We ran HSE06@PBE on a 2D sheet of HfSSe (P2/m, No. 10) (2 layers) and found that its CBM depth below vacuum is 4.82 eV.
We ran PBE on S substituting for As in CuPt-ordered Ga2AsSb (R3m) (1 in 7) and found that its length of lattice vector a is 4.262 Å, its c-axis lattice parameter is 20.62 Å, its average distance from the impurity site to the 4 nearest atoms is 2.566 Å and its change in average atomic volume is 0.636 %.
When Ti₂GeSi₃ (P2/c, No. 13) is calculated with PBEsol, the E_f is -0.62 eV per atom.
We ran MACE-MPA-0 (machine-learned potential) on Sr₂HfZrO₆ (I4/m, No. 87) (remark: doubtful: the cell and its end members may not have kept one structure) and found that its enthalpy of mixing ΔH_mix from the I4/mcm end members SrZrO₃ and SrHfO₃ is 0.896 meV per atom.
When MnNbAs₂ (P3̄m1, No. 164) is calculated with PBEsol, the near-Fermi-level density of states (DOS, window half-width ≈ 0.2 eV) is 0.770 states/eV per atom, the average vF is 3.135 10⁵ m/s, the spin polarization near EF is -25.18 % and the largest on-site spin moment is 2.796 Bohr magnetons.
When a (001)-oriented surface of rutile-type zirconium oxide (6.5 Å film) is calculated with r2SCAN, the theoretical bandgap is 4.50 eV. As measured, ZrO2 (phase not stated) has a band gap of 5.8 eV (gate oxide).
We ran LDA on ZrHfN₂ (P4/mmm, No. 123) and found that its near-Fermi-level density of states (DOS, window half-width ≈ 0.4 eV) is 0.295 states/eV per atom.
When a (001)-oriented surface of calcium selenate (CaSeO₄) (I4₁/a, No. 88) (5.8 Å film) is calculated with MACE-MPA-0 (machine-learned potential), the surface energy per unit area is 0.36 J m-2.